First-principles data

## surface decomposition of SiHBr3* to SiBr3* + H* on the Si termination of TiSi2(111) in the C54 phase
optB88-vdW//rev-vdW-DF2 results
remark: the same calculation in rev-vdW-DF2 missed its lab check; no saddle, as the path falls straight to the products
energy of the proposed path's top above the adsorbed reactant: 0.02 eV
energy of the proposed path's top relative to the gas-phase reactant: -0.56 eV

## amorphous InGaZnO4 with a low mass density of 5.24 g cm⁻³, O atom (bonded to 1 In, 1 Ga and 2 Zn; 2.42 Å from the defect) at an O vacancy holding one H (charge -1; as H on metal; the missing O was bonded to 2 Ga and 1 Zn; nearest metals Ga at 1.8 Å, Zn at 2.0 Å, Ga at 2.8 Å, Zn at 3.1 Å and Zn at 3.6 Å)
HSE06 on r2SCAN geometries results
remark: such values missed their lab check; a learned potential made the glass; it may ionize in a larger cell; metals trap two of the electrons, and in HSE06 such forms are almost never as stable as charge +1; the sign means little, as η is near 1
quadrupole coupling C_Q of ¹⁷O: -1.57 MHz

## gaseous BMe2(OH2)⁻, singlet, in loosely held pieces, anion of: aquadimethylboron
ωB97X-D3(BJ) results
Hirshfeld charge on the B atom: -0.17 e

## Si(OH)F2–OSiH3 + H3O⁺(aq) (Si–O acid hydrolysis, SiO2 cluster model), explicit solvation by 3 further H2O, 1 mol dm⁻³ etchant, by an associative mechanism
ωB97M-V/SMD//B3LYP-D4 results
remark: this method missed its lab check; in ωB97M-V/SMD it lies below a neighboring minimum, so is no barrier from that side; probably too high, as the hydronium must stay beside the bond
Gibbs energy of the third transition state relative to the separated reactants (H transfer, 25 °C): 69.4 kJ/mol

## N vacancy near the interface of Al0.25Ga0.75N strained in-plane to the GaN(0001) lattice, 0.9 Å inside GaN from its N-polar (000-1) interface with Al0.25Ga0.75N (interface 2), bonded to 1 Al and 3 Ga
HSE06 results
remark: one site in one model; this method missed its lab check
transition level above valence band of Al0.25Ga0.75N (+1/0): 3.39 eV
transition level below conduction band of Al0.25Ga0.75N (+1/0): 0.33 eV

## ZnMe2 adsorbed on bare Cu(111), coverage 1.14 per nm², reacted: split into ZnCH3 (on Cu) and CH3 (on Cu), 1 Zn-C bond opened
vdW-DF2 results
remark: the same calculation in r2SCAN+rVV10 missed its lab check
reactive adsorption energy from the gas (negative if exothermic): -0.34 eV

## the gas-phase dissociative electron attachment e⁻ + GaCl2(dmae) → GaCl2 + dmae⁻, dmae: 2-dimethylaminoethoxo
r2SCAN-D4//ωB97X-D3(BJ) results
remark: not checked against measurements
thermochemical threshold energy at 0 K: 2.87 eV

## bare GaAs(110), Cl atom (bonded to Ga of the surface) of reacted HCl (split into Cl (on Ga) and H (on As)), coverage 0.74 per nm²
HSE06 ΔSCF on r2SCAN+rVV10 geometries results
remark: its lab check passed, but had no case like this; other products may be lower
core-level Cl 2p3/2 binding energy (from the vacuum level of the adsorbate-free surface, calibrated to one measured line): 202.59 eV

## gaseous Sb(OEt)2, name: diethoxoantimony
ωB97M-V without VV10//ωB97X-D3(BJ) results
dipole moment: 0.10 D

## t-phase (P42/nmc) ZrO2 with Gd and Si dopants on 6.25% and 3.12% of the cation sites and compensating vacancies on 1.56% of the O sublattice, zero stress, one Zr29Gd2SiO63 special quasirandom structure (SQS)
r2SCAN+rVV10 results
effective coordination number of O: 3.2
mean bond length of O: 2.128 Å

## adsorbate-free Ru (0001) facet, surface Ru atom (bonded to 9 Ru, and to Hf of the adsorbate; 0.1 Å below the adsorbate-free surface's top heavy atom) beside intact adsorbed Hf(OMe)4, adsorbate coverage of 0.99 per nm²
r2SCAN+rVV10 results
shortest bond length Ru-Ru: 2.54 Å
longest bond length Ru-Ru: 2.89 Å
bond length Ru-Hf (to the adsorbate): 2.60 Å

## corundum (Al2O3), interstitial Al, charge 0, spin 1/2, about C3 symmetry, nucleus: Al with 3 O at 1.80 Å and 1 Al at 2.24 Å, part of the defect, 2.42 Å from the atom with the most spin
PBEsol on HSE06 geometries results
remark: the state is in doubt
quadrupole coupling eQVzz/h of ²⁷Al: -21.6 MHz
net spin on the atom (in its Voronoi cell): 0.294 electrons